MACE-MPA-0+D3(BJ) (machine-learned potential) gives YSbO3 (R3m, No. 160) (remark: doubtful: the cell's symmetry or starting geometry may have kept it from a lower structure) a formation energy per atom of -2.61 eV atom⁻¹.
MACE-MPA-0 (machine-learned potential) gives the Mn-Rh-In compound MnRh5In4 (P4/mmm, No. 123) a formation energy per atom of -0.40 eV atom⁻¹.
PET-OMat-S (machine-learned potential) gives the calcium zinc germanide Ca5Zn4Ge (P4/mmm, No. 123) a formation energy per atom of -0.30 eV atom⁻¹.
r2SCAN-L gives the yttrium nickel copper silicide YNiCuSi2 (I-4m2, No. 119) (remark: doubtful: it includes the strain energy of another functional's geometry) a formation energy per atom of -0.68 eV atom⁻¹.
GAM gives Sc8Sn3Bi (I4mm) (remark: doubtful: it includes the strain energy of another functional's geometry) a formation energy per atom of -0.32 eV atom⁻¹.
PBEsol predicts that SrTeF6 (C2/m) has a formation energy per atom of -2.77 eV atom⁻¹.
mBEEF predicts that MnFe2Co4Pd2 (P3m1) (remark: doubtful: it includes the strain energy of another functional's geometry) has a formation energy per atom of 0.04 eV atom⁻¹.
r2SCAN+D3(BJ) predicts that Ca2RhGeSn (C2/m, No. 12) (remark: doubtful: it includes the strain energy of another functional's geometry) has a formation energy per atom of -0.80 eV atom⁻¹.